Simulation summary

Crystal  Symmetry  Functional  Longest Te–neighbour distance in the first coordination sphere [Å]
Ca5TeSe4  Immm  r²SCAN  3.127